At the r2SCAN level, the Co interstitial (Co_i) in A-type lanthanum oxide (in the lowest form on its migration path) (remark: a rival form or path lies close; the supercell may bias an open shell's anisotropy; not checked against measurements) shows a lowest principal value of the elastic dipole (positive if it expands the crystal) (charge 0) of 13.2 eV, a middle principal value of the elastic dipole (positive if it expands the crystal) (charge 0) of 15.7 eV and a highest principal value of the elastic dipole (positive if it expands the crystal) (charge 0) of 20.3 eV.

According to HSE06, P replacing Si (PSi) in zircon-type ZrSiO4 (in its lowest form at each charge) (remark: not checked against measurements) has a lowest principal value of the elastic dipole (positive if it expands the crystal) (charge -1, Fermi level at the valence band top) of 5.5 eV, a middle principal value of the elastic dipole (positive if it expands the crystal) (charge -1, Fermi level at the valence band top) of 6.0 eV and a highest principal value of the elastic dipole (positive if it expands the crystal) (charge -1, Fermi level at the valence band top) of 14.2 eV.

According to r2SCAN, Ta replacing Si (TaSi) in 4H-silicon carbide (in its lowest form at each charge) (remark: not checked against measurements) has a lowest principal value of the elastic dipole (positive if it expands the crystal) (charge -1, Fermi level at the valence band top) of 8.0 eV, a middle principal value of the elastic dipole (positive if it expands the crystal) (charge -1, Fermi level at the valence band top) of 15.7 eV and a highest principal value of the elastic dipole (positive if it expands the crystal) (charge -1, Fermi level at the valence band top) of 15.7 eV.

At the r2SCAN level, Si on Y's site next to a vacancy of O in cubic Y2O3 (space group Ia-3) (in its lowest form at each charge) (remark: not checked against measurements) shows a lowest principal value of the elastic dipole (positive if it expands the crystal) (charge +1, Fermi level at the valence band top) of -11.5 eV, a middle principal value of the elastic dipole (positive if it expands the crystal) (charge +1, Fermi level at the valence band top) of -7.5 eV and a highest principal value of the elastic dipole (positive if it expands the crystal) (charge +1, Fermi level at the valence band top) of -6.1 eV.

At the r2SCAN level, the Ga–In complex (GaSi–InSi) in silicon (in its lowest form at each charge) (remark: the pair may not be bound) shows a lowest principal value of the elastic dipole (positive if it expands the crystal) (charge -2, Fermi level at the valence band top) of 7.9 eV, a middle principal value of the elastic dipole (positive if it expands the crystal) (charge -2, Fermi level at the valence band top) of 8.5 eV and a highest principal value of the elastic dipole (positive if it expands the crystal) (charge -2, Fermi level at the valence band top) of 8.5 eV.

At the HSE06 level, the N–vacancy complex (NO–VIn) in bixbyite indium oxide (space group Ia-3, cubic) (in its lowest form at each charge) (remark: not checked against measurements) shows a lowest principal value of the elastic dipole (positive if it expands the crystal) (charge +4, Fermi level at the valence band top) of 8.5 eV, a middle principal value of the elastic dipole (positive if it expands the crystal) (charge +4, Fermi level at the valence band top) of 15.4 eV and a highest principal value of the elastic dipole (positive if it expands the crystal) (charge +4, Fermi level at the valence band top) of 19.2 eV.

According to r2SCAN, a substitutional vanadium atom adjacent to a Mo vacancy in molybdenum (in the lowest form on its migration path) (remark: a rival form or path lies close; the same calculation in PBEsol missed its lab check) has a lowest principal value of the elastic dipole (positive if it expands the crystal) of -13.6 eV, a middle principal value of the elastic dipole (positive if it expands the crystal) of -13.5 eV and a highest principal value of the elastic dipole (positive if it expands the crystal) of -13.2 eV.

At the r2SCAN level, a Zr-vacancy complex (ZrRu–VRu) in ruthenium (in the lowest form on its migration path) (remark: a rival form or path lies close; the same calculation in PBEsol missed its lab check) shows a lowest principal value of the elastic dipole (positive if it expands the crystal) of 1.0 eV, a middle principal value of the elastic dipole (positive if it expands the crystal) of 3.9 eV and a highest principal value of the elastic dipole (positive if it expands the crystal) of 11.1 eV.

At the DD-r2SCAN level, the K interstitial (K_i) in quartz (silica) (space group P3221, trigonal) (in its lowest form at each charge) (remark: a doubtful state; depends on the cell's size; not checked against measurements) shows a lowest principal value of the elastic dipole (positive if it expands the crystal) (charge -1, Fermi level at the valence band top) of 7.8 eV, a middle principal value of the elastic dipole (positive if it expands the crystal) (charge -1, Fermi level at the valence band top) of 10.2 eV and a highest principal value of the elastic dipole (positive if it expands the crystal) (charge -1, Fermi level at the valence band top) of 21.4 eV.

At the HSE06 level, the H interstitial (H_i) in monoclinic hafnium oxide (space group P21/c, monoclinic) (in its lowest form at each charge) (remark: not checked against measurements) shows a lowest principal value of the elastic dipole (positive if it expands the crystal) (charge +1, Fermi level at the valence band top) of -1.6 eV, a middle principal value of the elastic dipole (positive if it expands the crystal) (charge +1, Fermi level at the valence band top) of 1.4 eV and a highest principal value of the elastic dipole (positive if it expands the crystal) (charge +1, Fermi level at the valence band top) of 5.5 eV.

At the HSE06 level, a substitutional N atom (NGe) in germanium (in its lowest form at each charge) shows a lowest principal value of the elastic dipole (positive if it expands the crystal) (charge -1, Fermi level at the valence band top) of -15.5 eV, a middle principal value of the elastic dipole (positive if it expands the crystal) (charge -1, Fermi level at the valence band top) of -15.5 eV and a highest principal value of the elastic dipole (positive if it expands the crystal) (charge -1, Fermi level at the valence band top) of 4.0 eV.

At the RPBE level, Ga replacing Si (GaSi) in FeSi-type cobalt monosilicide (remark: not checked against measurements) shows a lowest principal value of the elastic dipole (positive if it expands the crystal) of 3.8 eV, a middle principal value of the elastic dipole (positive if it expands the crystal) of 3.8 eV and a highest principal value of the elastic dipole (positive if it expands the crystal) of 6.2 eV.

At the RPBE level, Cr replacing Ta (CrTa) in theta-tantalum nitride (remark: not checked against measurements) shows a lowest principal value of the elastic dipole (positive if it expands the crystal) of -13.1 eV, a middle principal value of the elastic dipole (positive if it expands the crystal) of -7.9 eV and a highest principal value of the elastic dipole (positive if it expands the crystal) of -7.9 eV.

At the DD-r2SCAN level, Si replacing Al (SiAl) in theta-alumina (in its lowest form at each charge) (remark: not checked against measurements) shows a lowest principal value of the elastic dipole (positive if it expands the crystal) (charge -1, Fermi level at the valence band top) of -3.8 eV, a middle principal value of the elastic dipole (positive if it expands the crystal) (charge -1, Fermi level at the valence band top) of 5.6 eV and a highest principal value of the elastic dipole (positive if it expands the crystal) (charge -1, Fermi level at the valence band top) of 11.9 eV.

According to r2SCAN, N on O's site next to W on In's site in InGaZnO4 (space group P2/m) (with its cations ordered, in its lowest form at each charge) (remark: the supercell may bias an open shell's anisotropy; not checked against measurements) has a lowest principal value of the elastic dipole (positive if it expands the crystal) (charge +1, Fermi level at the valence band top) of -3.5 eV, a middle principal value of the elastic dipole (positive if it expands the crystal) (charge +1, Fermi level at the valence band top) of -3.0 eV and a highest principal value of the elastic dipole (positive if it expands the crystal) (charge +1, Fermi level at the valence band top) of 5.2 eV.

According to r2SCAN, the Li–Ti complex (LiAl–TiAl) in aluminum nitride (in its lowest form at each charge) (remark: not checked against measurements) has a lowest principal value of the elastic dipole (positive if it expands the crystal) (charge 0) of 1.9 eV, a middle principal value of the elastic dipole (positive if it expands the crystal) (charge 0) of 10.8 eV and a highest principal value of the elastic dipole (positive if it expands the crystal) (charge 0) of 11.0 eV.

At the r2SCAN level, B on Si's site next to interstitial H in HfSiO4 (space group I41/amd) (in its lowest form at each charge) (remark: not checked against measurements) shows a lowest principal value of the elastic dipole (positive if it expands the crystal) (charge 0) of -9.7 eV, a middle principal value of the elastic dipole (positive if it expands the crystal) (charge 0) of -6.3 eV and a highest principal value of the elastic dipole (positive if it expands the crystal) (charge 0) of 3.4 eV.

At the r2SCAN level, a N antisite on the Si site (NSi) in β-silicon nitride (in its lowest form at each charge) (remark: not checked against measurements) shows a lowest principal value of the elastic dipole (positive if it expands the crystal) (charge +1, Fermi level at the valence band top) of -17.8 eV, a middle principal value of the elastic dipole (positive if it expands the crystal) (charge +1, Fermi level at the valence band top) of -17.7 eV and a highest principal value of the elastic dipole (positive if it expands the crystal) (charge +1, Fermi level at the valence band top) of -14.7 eV.

According to r2SCAN, the vacancy–H complex (V_S–H_i) in zinc-blende ZnS (space group F-43m, cubic) (in its lowest form at each charge) (remark: the pair may not be bound; not checked against measurements) has a lowest principal value of the elastic dipole (positive if it expands the crystal) (charge +3, Fermi level at the valence band top) of 16.8 eV, a middle principal value of the elastic dipole (positive if it expands the crystal) (charge +3, Fermi level at the valence band top) of 18.4 eV and a highest principal value of the elastic dipole (positive if it expands the crystal) (charge +3, Fermi level at the valence band top) of 19.0 eV.

According to DD-r2SCAN, Mn replacing Si (MnSi) in zinc-blende Si0.5Ge0.5 (space group F-43m, cubic) (an ordered alloy, in its lowest form at each charge) (remark: not checked against measurements) has a lowest principal value of the elastic dipole (positive if it expands the crystal) (charge 0) of 0.5 eV, a middle principal value of the elastic dipole (positive if it expands the crystal) (charge 0) of 0.5 eV and a highest principal value of the elastic dipole (positive if it expands the crystal) (charge 0) of 7.5 eV.

According to r2SCAN, Mg on Zn's site next to a vacancy of Zn in wurtzite ZnO (space group P63mc) (in the lowest form on its migration path) (remark: a rival form or path lies close; not checked against measurements) has a lowest principal value of the elastic dipole (positive if it expands the crystal) (charge -2, Fermi level at the valence band top) of -0.8 eV, a middle principal value of the elastic dipole (positive if it expands the crystal) (charge -2, Fermi level at the valence band top) of 0.5 eV and a highest principal value of the elastic dipole (positive if it expands the crystal) (charge -2, Fermi level at the valence band top) of 0.5 eV.

According to PBEsol, the Ge interstitial (Ge_i) in monoclinic zirconia (in the lowest form on its migration path) (remark: a rival form or path lies close; not checked against measurements) has a lowest principal value of the elastic dipole (positive if it expands the crystal) (charge +4, Fermi level at the valence band top) of 0.3 eV, a middle principal value of the elastic dipole (positive if it expands the crystal) (charge +4, Fermi level at the valence band top) of 11.5 eV and a highest principal value of the elastic dipole (positive if it expands the crystal) (charge +4, Fermi level at the valence band top) of 25.1 eV.

According to DD-r2SCAN, Al on Ga's site next to interstitial O in beta-Ga2O3 (space group C2/m) (in its lowest form at each charge) (remark: not checked against measurements) has a lowest principal value of the elastic dipole (positive if it expands the crystal) (charge 0) of 1.0 eV, a middle principal value of the elastic dipole (positive if it expands the crystal) (charge 0) of 5.9 eV and a highest principal value of the elastic dipole (positive if it expands the crystal) (charge 0) of 12.6 eV.

According to r2SCAN, the O–O complex (OAs–OAs) in gallium arsenide (in its lowest form at each charge) has a lowest principal value of the elastic dipole (positive if it expands the crystal) (charge +2, Fermi level at the valence band top) of -18.0 eV, a middle principal value of the elastic dipole (positive if it expands the crystal) (charge +2, Fermi level at the valence band top) of -11.4 eV and a highest principal value of the elastic dipole (positive if it expands the crystal) (charge +2, Fermi level at the valence band top) of -2.2 eV.

At the DD-r2SCAN level, the H–H complex (H_i–H_i) in diamond (carbon) (in its lowest form at each charge) shows a lowest principal value of the elastic dipole (positive if it expands the crystal) (charge 0) of 13.3 eV, a middle principal value of the elastic dipole (positive if it expands the crystal) (charge 0) of 13.3 eV and a highest principal value of the elastic dipole (positive if it expands the crystal) (charge 0) of 40.3 eV.

According to HSE06, Na on Mg's site next to a vacancy of Mg in MgO (space group Fm-3m) (in the lowest form on its migration path) (remark: the pair may not be bound; a rival form or path lies close; not checked against measurements) has a lowest principal value of the elastic dipole (positive if it expands the crystal) (charge -3, Fermi level at the valence band top) of 13.5 eV, a middle principal value of the elastic dipole (positive if it expands the crystal) (charge -3, Fermi level at the valence band top) of 13.7 eV and a highest principal value of the elastic dipole (positive if it expands the crystal) (charge -3, Fermi level at the valence band top) of 15.7 eV.

At the DD-r2SCAN level, the Mg–H complex (Mg_Ti–H_i) in anatase (titanium dioxide) (in its lowest form at each charge) (remark: not checked against measurements) shows a lowest principal value of the elastic dipole (positive if it expands the crystal) (charge -1, Fermi level at the valence band top) of 3.3 eV, a middle principal value of the elastic dipole (positive if it expands the crystal) (charge -1, Fermi level at the valence band top) of 7.9 eV and a highest principal value of the elastic dipole (positive if it expands the crystal) (charge -1, Fermi level at the valence band top) of 12.5 eV.

At the DD-r2SCAN level, interstitial Cl in Si2N2O (space group Cmc21) (in the lowest form on its migration path) (remark: not checked against measurements) shows a lowest principal value of the elastic dipole (positive if it expands the crystal) (charge -1, Fermi level at the valence band top) of 12.4 eV, a middle principal value of the elastic dipole (positive if it expands the crystal) (charge -1, Fermi level at the valence band top) of 15.6 eV and a highest principal value of the elastic dipole (positive if it expands the crystal) (charge -1, Fermi level at the valence band top) of 16.2 eV.

At the PBEsol level, the Mn interstitial (Mn_i) in ordered Hf0.5Zr0.5O2 (space group Pc, monoclinic) (an ordered alloy, in the lowest form on its migration path) (remark: a rival form or path lies close; the supercell may bias an open shell's anisotropy; not checked against measurements) shows a lowest principal value of the elastic dipole (positive if it expands the crystal) (charge 0) of 9.5 eV, a middle principal value of the elastic dipole (positive if it expands the crystal) (charge 0) of 11.7 eV and a highest principal value of the elastic dipole (positive if it expands the crystal) (charge 0) of 16.8 eV.

According to PBEsol, a Co vacancy (VCo) in hcp cobalt (space group P63/mmc, hexagonal) (in the lowest form on its migration path) (remark: the same calculation in RPBE missed its lab check) has a lowest principal value of the elastic dipole (positive if it expands the crystal) of -5.2 eV, a middle principal value of the elastic dipole (positive if it expands the crystal) of -5.2 eV and a highest principal value of the elastic dipole (positive if it expands the crystal) of -4.4 eV.

At the PBEsol level, a substitutional Ga atom (GaTi) in alpha-titanium (space group P63/mmc, hexagonal) (remark: this method missed its lab check) shows a lowest principal value of the elastic dipole (positive if it expands the crystal) of -2.9 eV, a middle principal value of the elastic dipole (positive if it expands the crystal) of -2.9 eV and a highest principal value of the elastic dipole (positive if it expands the crystal) of -1.9 eV.

According to HSE06, N replacing O (NO) in rutile tin dioxide (in its lowest form at each charge) (remark: not checked against measurements) has a lowest principal value of the elastic dipole (positive if it expands the crystal) (charge -1, Fermi level at the valence band top) of 2.8 eV, a middle principal value of the elastic dipole (positive if it expands the crystal) (charge -1, Fermi level at the valence band top) of 5.0 eV and a highest principal value of the elastic dipole (positive if it expands the crystal) (charge -1, Fermi level at the valence band top) of 6.0 eV.